First-principles data

formula & space group & system & theory & remark & E_ads per N atom (vs. ½ N2, negative = exothermic, ZPE excluded) [eV] \\
\hline
CoSi2 & Fm-3m, cubic & unsupported 0.71-nm-thick nanosheet with (100) faces, made, 5 atomic layers, both faces Si-terminated, with 7.1 N atoms/nm² adsorbed in an ordered layer on the top face & r2SCAN meta-GGA & not checked against measurements & -0.90 \\
TiSi2 & Fddd & free-standing 1.7 nm thick (001) film, with a the shortest axis and c the longest, 8 atomic layers, with 5.1 N atoms/nm² adsorbed in an ordered layer on the top face & RPBE on rescaled r2SCAN geometries & not checked against measurements & -1.03 \\